First-principles data

detailed balance with unit sticking on optB88-vdW//rev-vdW-DF2 gives MoO2Cl adsorbed on the Mo(110) surface (remark: the same calculation in rev-vdW-DF2 missed its lab check on binding energies; some starts fell apart, so it may be short-lived) a log10 of the desorption rate constant in s⁻¹ (200 °C) of -38.9, a log10 of the desorption rate constant in s⁻¹ (300 °C) of -28.9 and a log10 of the desorption rate constant in s⁻¹ (400 °C) of -21.8.
detailed balance with unit sticking on r2SCAN+rVV10//rev-vdW-DF2 gives CH3NH2* on Si-terminated PtSi(011) (setting with b < a < c) (remark: the same calculation in rev-vdW-DF2 missed its lab check on binding energies) a log10 of the desorption rate constant in s⁻¹ (200 °C) of -0.9, a log10 of the desorption rate constant in s⁻¹ (300 °C) of 2.1 and a log10 of the desorption rate constant in s⁻¹ (400 °C) of 4.2.
detailed balance with unit sticking on r2SCAN+rVV10//rev-vdW-DF2 gives the cyclo[CH2CH2CH2CH2CH2] surface species on ruthenium (10-11) (remark: the same calculation in rev-vdW-DF2 missed its lab check on binding energies) a log10 of the desorption rate constant in s⁻¹ (200 °C) of 7.3, a log10 of the desorption rate constant in s⁻¹ (300 °C) of 8.7 and a log10 of the desorption rate constant in s⁻¹ (400 °C) of 9.7.
detailed balance with unit sticking on r2SCAN+rVV10//rev-vdW-DF2 predicts that SiBr3Cl on tetragonal MoSi2(112) with Si termination (remark: the same calculation in rev-vdW-DF2 missed its lab check on binding energies) has a log10 of the desorption rate constant in s⁻¹ (200 °C) of 11.8, a log10 of the desorption rate constant in s⁻¹ (300 °C) of 12.6 and a log10 of the desorption rate constant in s⁻¹ (400 °C) of 13.1.
detailed balance with unit sticking on optB88-vdW//rev-vdW-DF2 gives Rh(CH2CHCHCH2)Cp adsorbed on Rh(111) (remark: the same calculation in rev-vdW-DF2 missed its lab check on binding energies; some starts fell apart, so it may be short-lived) a log10 of the desorption rate constant in s⁻¹ (200 °C) of -12.2, a log10 of the desorption rate constant in s⁻¹ (300 °C) of -7.0 and a log10 of the desorption rate constant in s⁻¹ (400 °C) of -3.4.
detailed balance with unit sticking on optB88-vdW//rev-vdW-DF2 predicts that I adatom on Si-terminated Mo3Si(110) (remark: the same calculation in rev-vdW-DF2 missed its lab check on binding energies) has a log10 of the desorption rate constant in s⁻¹ (200 °C) of -12.9, a log10 of the desorption rate constant in s⁻¹ (300 °C) of -8.2 and a log10 of the desorption rate constant in s⁻¹ (400 °C) of -4.9.
detailed balance with unit sticking on r2SCAN+rVV10//rev-vdW-DF2 gives SiH3I* on Ni/Si-terminated NiSi(111) (remark: the same calculation in rev-vdW-DF2 missed its lab check on binding energies) a log10 of the desorption rate constant in s⁻¹ (200 °C) of 9.8, a log10 of the desorption rate constant in s⁻¹ (300 °C) of 10.7 and a log10 of the desorption rate constant in s⁻¹ (400 °C) of 11.3.
detailed balance with unit sticking on r2SCAN+rVV10//rev-vdW-DF2 predicts that NH3 adsorbed on the N-terminated (10-11) surface of ε-TaN (remark: the same calculation in rev-vdW-DF2 missed its lab check on binding energies) has a log10 of the desorption rate constant in s⁻¹ (200 °C) of -2.9, a log10 of the desorption rate constant in s⁻¹ (300 °C) of 0.2 and a log10 of the desorption rate constant in s⁻¹ (400 °C) of 2.5.
detailed balance with unit sticking on RPBE//rev-vdW-DF2 gives Al(CH3)2F on Al-terminated Al3Ti(110) (remark: the same calculation in rev-vdW-DF2 missed its lab check on binding energies; some starts fell apart, so it may be short-lived) a log10 of the desorption rate constant in s⁻¹ (200 °C) of 12.1, a log10 of the desorption rate constant in s⁻¹ (300 °C) of 13.0 and a log10 of the desorption rate constant in s⁻¹ (400 °C) of 13.6.
detailed balance with unit sticking on r2SCAN+rVV10//rev-vdW-DF2 predicts that SiF3I adsorbate on the silicon-terminated (111) face of TiSi2 in the C54 structure (remark: the same calculation in rev-vdW-DF2 missed its lab check on binding energies) has a log10 of the desorption rate constant in s⁻¹ (200 °C) of 13.1, a log10 of the desorption rate constant in s⁻¹ (300 °C) of 13.6 and a log10 of the desorption rate constant in s⁻¹ (400 °C) of 13.8.
detailed balance with unit sticking on rev-vdW-DF2 gives C2H6 adsorbed on Al/Co-terminated CoAl(110) (remark: this method missed its lab check on binding energies) a log10 of the desorption rate constant in s⁻¹ (200 °C) of 11.9, a log10 of the desorption rate constant in s⁻¹ (300 °C) of 12.1 and a log10 of the desorption rate constant in s⁻¹ (400 °C) of 12.2.
detailed balance with unit sticking on optB88-vdW//rev-vdW-DF2 gives SiF4 adsorbed at the Si-terminated (011) face of MnP-structured RhSi, with axes b < a < c (remark: the same calculation in rev-vdW-DF2 missed its lab check on binding energies) a log10 of the desorption rate constant in s⁻¹ (200 °C) of 11.9, a log10 of the desorption rate constant in s⁻¹ (300 °C) of 12.3 and a log10 of the desorption rate constant in s⁻¹ (400 °C) of 12.6.